Computed values

Calculations on a periodic stack of TiO₂ and ZrO₂ (110) layers sharing one rutile lattice (1 and 1 cation planes in turn, stress-free, space group Pc, the ideal rutile cell's axes a ≤ b, single domain at 0 K and fixed strain) with r2SCAN+rVV10 with PBEsol's Born charges and ε∞ (remark: this method missed its lab check; the cell is polar, so this may be a frozen ferroelectric's response; undoped rutile TiO2 comes out much too soft) yield an out-of-plane ε_r between E = ±1 MV/cm of 51.7, an induced polarization P_ind (1 MV/cm, E ⊥ layers) of 4.49 μC/cm² and an energy storage density (ESD) for a cross-plane field of 1 MV/cm of 2.23 J/cm³.

With RPBE on r2SCAN geometries, we obtain for Ru on Ir's site in amorphous Ir45Ta55 (mean over sites) (remark: the same calculation in r2SCAN missed its lab check; a learned potential made the glass; only 2 sites gave a value; sites were chosen for an easy hop of the host's atom) a vacancy-assisted diffusion activation energy measured from the Ir self-diffusion value (difference of migration barriers, less the binding to the vacancy) of -0.05 eV.